Computed values

fluorinated wurtzite-phase ZnO(10$\bar{1}$0) carrying 11.9 F/nm², F atom (in F5Mo; bonded to Mo; one of 3 alike) of reacted MoF6 (split into F5MoO (with O from the slab, on Zn) and F (on Zn)), coverage 0.75 per nm²; r2SCAN+rVV10 (remark: the surface is metastable, as it has a lower form; other products may be lower); bond distance R(F–Mo) 1.83 Å; height above the topmost non-hydrogen atom of the adsorbate-free surface 1.9 Å